Calculated properties

Within PET-OMat-S (machine-learned potential), a neutral Y-on-Al antisite defect in Al2Cu3Y (Cmcm, #63) (24-atom host supercell, chemical potentials taken from the elemental phases) is found to have a ΔE_f of 1.86 eV. A neutral K-on-Ag antisite defect in V2FeAg2KO8 (P-3, #147) (42-atom host supercell, chemical potentials taken from the elemental phases) was studied in HSE (remark: not the ground state; doubtful: it includes the strain energy of another functional's geometry), where its ΔE_f equals -2.52 eV. The (001) surface of Ca2Ir2Al3 (C2/m) (12.8 Å film) was studied in N12 (remark: doubtful: it includes the strain energy of another functional's geometry), where its specific surface energy equals 1.52 J/m². Within r²SCAN, a slab model of the (101) surface of IrTa (roughly 11 Å in thickness, a {210} face of the cubic parent, outermost iridium substituted with rhodium) is found to have a work function of 4.50 eV. Within GGA-PBEsol, Ni5Mn2Cr (I4/mmm, #139) (remark: doubtful) is found to have a theoretical density of 8.674 g/cc, an average nearest-neighbor distance ⟨d_NN⟩ of 2.469 Å, a lattice parameter a of 4.938 Å, a length of lattice vector c of 7.151 Å and an average distance from Mn to its 12 nearest neighbors of 2.489 Å. AlFeMn2Nb2 (Cmcm, #63) was studied in r²SCAN, where its ν_VRH equals 0.234, its polycrystalline P-wave velocity equals 5.891 km s⁻¹, its polycrystalline shear wave velocity equals 3.473 km s⁻¹ and its elastic Debye temperature θ_D equals 475.0 K. NiNbTa(1 0 0) surface (Fddd, #70) (7.5 Å slab) was studied in GGA-PBEsol, where its work function equals 4.40 eV. Within mBEEF, the (11-20) surface of LiCaSn (P-6m2) (7.3 Å film) is found to have a work function of 3.59 eV.